First-principles data

Ti2CoCu (space group P4/mmm) (-0.5% biaxial strain in the (100) plane) was studied in DFT-LDA (remark: doubtful), where its largest on-site spin moment equals 0.000 Bohr magnetons. Within PBE+U, CsVAs2O8 (space group C2/m) is found to have a largest on-site spin moment of 0.000 Bohr magnetons. Within DFT (PBE), CuGe2Zn3O6 (space group P4mm) (on the lattice of CuGe2Sn3O6) is found to have a largest on-site spin moment of 0.083 Bohr magnetons. A sheet of CoNiBr4 (+0.75% biaxial strain in its plane) was studied in LDA+U, where its largest on-site spin moment equals 2.632 Bohr magnetons.